{"formula": "monoclinic HfO2", "sg": "P21/c", "case": "La on Hf's site next to Zr on Hf's site, charge +2, spin 3/2, about C1 symmetry, nucleus: Hf with 7 O at 2.00 to 2.30 Å, 7.45 Å from the atom with the most spin", "xc": "DD-PBE0 on HSE06 geometries", "local spin population from Voronoi analysis [electrons]": -0.013}
{"formula": "La-doped antipolar orthorhombic Pbca HfO2 with 6.25% La on the cation sites and 1.56% charge-compensating O vacancies on the O sites", "case": "clamped to the polar phase's (001) plane at 0% biaxial strain, in its own lowest orientation, one quasi-random Hf30La2O63 cell", "xc": "r²SCAN", "remark": "not checked against measurements", "pseudocubic lattice parameter, shortest axis [Å]": 5.057, "pseudocubic lattice parameter bpc, with apc ≤ bpc ≤ cpc [Å]": 5.095, "longest pseudocubic lattice constant [Å]": 5.281}
{"formula": "rutile GeO2", "case": "(Va_O + N_O) complex, charge +1, nearly C2v symmetry", "xc": "HSE06 at r2SCAN's lattice", "average N–Ge bond length over 2 bonds to the defect N [Å]": 1.788}
{"formula": "an extra Ag atom in organosilicate glass (SiCOH) with one methyl group to each Si", "case": "charge -1, Fermi level at mid-gap, mean over cells' lowest sites", "xc": "PBEsol on r2SCAN geometries", "remark": "not checked against measurements; the glass is a bond-switching model", "solution energy relative to bulk Ag [eV]": 3.75, "formation energy with μ_Ag set to the energy of an isolated Ag atom [eV]": 0.66}